Calculated properties

At the r2SCAN meta-GGA level, Ni3Ir in I4/mmm shows a shear modulus of 109 GPa and a Young's modulus of 285 GPa.